First-principles data

Formula  Case  Method  Remark  Vertical level above valence band of GaAs (charge -1 to 0) [eV]  Relaxation energy after the vertical transition (charge -1 to 0) [eV]  Mass-weighted displacement ΔQ between the charge states (0/-1) [amu^½ Å]
V_O near the Al$_{2}$O$_{3}$/GaAs(001) interface (Ga-terminated GaAs)  0.1 Å into the amorphous Al2O3 from interface 2, the lower cation-terminated (001) face of GaAs against Al2O3, at a site bonded to 1 Al + 2 Ga  HSE06  one site in one model; one charge is only metastable; the glass itself may hold the carrier; this method missed its lab check; includes rebonding  0.92  0.62  21.1